r2SCAN, from the optical spectrum run on tetragonal Cu4Ge in I4/m, no. 87, wavelength: 633, thickness: 10 finished: ħω_p (Drude) = 7.25 eV
r2SCAN+rVV10, from the optical spectrum run on tetragonal Cs2In7Sb in P4mm, no. 99, wavelength: 633, thickness: 10 finished: ħω_p (Drude) = 2.52 eV